DFT results

We ran rev-vdW-DF2//r2SCAN+rVV10 on the reaction H(surface) + HI(g) → I(surface) + H2(g) on 4H-SiC(000-1) (top C atoms each bonded to one H) after replacing 6.1 H/nm² with I (periodic surface cell, 0.98 nm² in area) (remark: r2SCAN+rVV10 missed its lab check on metals; on the hexagonally stacked one of this polytype's two terraces) and found that its mean ΔE_rxn from zero up to this coverage is 0.67 eV and its average ΔE of reaction over the coverage range from 3.1 per nm² to the present coverage is 1.14 eV.
When heavily doped CdTe (F-43m) with 3.12% substitution of Te by Br ([Br] = 4.5×10²⁰ cm⁻³) (periodically arranged neutral impurities, cell dimensions from r2SCAN+rVV10 for the undoped crystal, no spin-orbit interaction) is calculated with HSE06 on r2SCAN geometries (remark: this method missed its lab check), the calculated E_g(charged) − E_g(neutral) for the undoped host with as many extra electrons in jellium is -0.048 eV.
When interstitial H in non-crystalline In-Sn oxide of metal ratio In:Sn = 1:1 (per-site values, averaged) is calculated with HSE06 + transition-state theory with r2SCAN prefactors (remark: a learned potential made the glass; not checked against measurements; in r2SCAN it would probably ionise first at some sites; a larger cell would probably lower r2SCAN's barrier at some sites), the common logarithm of the jump frequency in s⁻¹ for the lowest-barrier H migration step among metal cations, charge state -1, at 100 °C is 2.4, the common logarithm of the jump frequency in s⁻¹ for the lowest-barrier H migration step among metal cations, charge state -1, at 250 °C is 5.5 and the common logarithm of the jump frequency in s⁻¹ for the lowest-barrier H migration step among metal cations, charge state -1, at 400 °C is 7.2.
We ran transition-state theory on RPBE//r2SCAN+rVV10 on the reaction O-H* + O-InMe2* → (O)2InMe* + CH4 (later ligand exchange; following O-H* + InMe3 → O-InMe2* + CH4; the grafted In is bonded to one O and one OH of the surface) on hydroxylated wurtzite ZnO(0001), with 5.6 bridging OH per nm² (1.08 nm² cell) (remark: r2SCAN+rVV10 missed its lab check on barriers; may be largely strain; the polar slab has an unscreened field) and found that its decadic logarithm of the kinetic constant in 1/s for an intermediate crossing the barrier at 100 °C is -1.4, its decadic logarithm of the kinetic constant in 1/s for an intermediate crossing the barrier at 200 °C is 1.6, its decadic logarithm of the kinetic constant in 1/s for an intermediate crossing the barrier at 300 °C is 3.6 and its decadic logarithm of the kinetic constant in 1/s for an intermediate crossing the barrier at 400 °C is 5.0.